DFT results

orthorhombic ordered YHfZr$_{0.5}$Ti$_{1.5}$ (#42) was studied in DFT-PBE, where its E$_{form}$ equals 0.15 eV/atom. the tetragonal TiNbO$_4$ (100) surface (#119) (3.9 Å film) was studied in DFT-PBE, where its work function Φ equals 4.03 eV. Within BLYP, orthorhombic NbRuCuAl (#47) is found to have a DOS within ~0.4 eV of E$_F$ of 0.559 states/eV per atom. the tetragonal RuRhAl$_2$ (110) surface (#123) (6.3 Å film) was studied in DFT-PBEsol, where its work function Φ equals 4.82 eV. trigonal TiSnSi$_2$O$_8$ (#143) was studied in MACE-MPA-0 (machine-learned potential) (remark: doubtful: the cell and its end members may not have kept one structure), where its formation energy referenced to the P321 phases of TiSiO$_4$ and SnSiO$_4$ equals 6.305 meV atom⁻¹. the orthorhombic In$_3$P$_2$As (010) surface (#44) (6.3 Å film) was studied in DFT-PBEsol, where its ionization potential equals 5.03 eV. Within DFT-PBEsol, a two-dimensional (2D) nanosheet of ScSbS$_3$ (remark: doubtful) is found to have an ionization potential of 6.57 eV. Within RPBE, alpha-lithium aluminum oxide (#166) is found to have a calculated maximum bandgap in the neighbourhood of the Fermi energy of 6.574 eV and a calculated electronic gap between occupied and empty levels of 6.574 eV. Within DFT-PBEsol, the hexagonal manganese(II) telluride (11$\bar{2}$0) surface (#194) (8.1 Å film) (remark: doubtful: it includes the strain energy of another functional's geometry) is found to have a γ$_{surf}$ of 0.62 J m⁻². Within SevenNet-0 (machine-learned potential), ScGaTa2O8 (Cm) is found to have an E$_{form}$ of -2.72 eV/atom. the trigonal ordered Cd$_{0.25}$Hg$_{0.25}$Zn$_{0.5}$S (11$\bar{2}$0) surface (#156) (7.9 Å film) was studied in DFT (r2SCAN), where its calculated E$_g$^dir equals 2.185 eV. Within DFT-PBE, a neutral Cl vacancy in monoclinic H$_4$FeO$_2$Cl$_2$ (#12) (36-atom cell) is found to have a total spin magnetic moment of the cell of 15 μ_B and a largest single-site spin moment (m$_{max}$) of 3.199 μ_B. tetragonal ordered Zn$_{0.5}$Cd$_{0.5}$SiBi$_2$ (#82) was studied in DFT (r2SCAN), where its E$_{form}$ equals 0.21 eV/atom. A substitutional Al impurity at the Si site (site 3 of 6) in monoclinic Si$_6$CGe$_5$ (#8) (1 in 18) was studied in PET-OMat-S (machine-learned potential), where its energy of substitution equals 0.24 eV. the tetragonal RhPt (110) surface (#123) (11.6 Å film) was studied in DFT-PBE, where its calculated E$_g$ equals 0.00 eV. the rhombohedral ordered In$_{0.5}$Al$_{0.5}$N (11$\bar{2}$0) surface (#160) (8.3 Å film) was studied in DFT (r2SCAN), where its EA equals 4.11 eV.